r²SCAN gives an O atom (of a hydroxyl; neighbours Ga at 1.93 Å (which has 3 O), In at 2.09 Å (5 O), In at 2.62 Å (6 O); H at 1.012 Å; 1.01 Å from the defect) at interstitial H (charge -1; as a hydroxyl; nearest metals Ga at 2.5 Å, In at 2.6 Å, In at 2.8 Å, In at 2.8 Å and In at 3.1 Å) in low-density amorphous InGaZnO<sub>4</sub> (5.24 g/cm³) (remark: such values missed their lab check; a learned potential made the glass; metals trap two of the electrons, and in HSE06 such forms are almost never as stable as charge +1) a ¹⁷O quadrupole coupling constant (C_Q) of 5.12 MHz and an asymmetry parameter of the nuclear quadrupole interaction of 0.65.